Calculated properties

compound  space group  case  method  shortest Be–Se separation, defect charge 0 [Å]  distance of the Be atom from the lattice site, charge 0 [Å]  shortest Be–Se separation, defect charge -1 [Å]  distance of the Be atom from the lattice site, charge -1 [Å]  shortest Be–Se separation, defect charge -2 [Å]  distance of the Be atom from the lattice site, charge -2 [Å]
2H-MoSe2  P6_3/mmc  molybdenum-site beryllium  HSE06  2.15  0.83  2.15  0.78  2.16  0.74